Simulation summary

tetragonal RbPuSe4 [P4/nbm] by r2SCAN+rVV10 -> average Bader charge of Rb 0.81 e, average Bader charge of Pu 1.71 e, average Bader charge of Se -0.63 e
K2ReBr4Cl2 [C2/m] by r2SCAN+rVV10 -> first-neighbor distance r(Re–Cl) 2.36 Å, first-neighbor distance r(Re–Br) 2.52 Å, first-neighbor distance r(K–Cl) 3.17 Å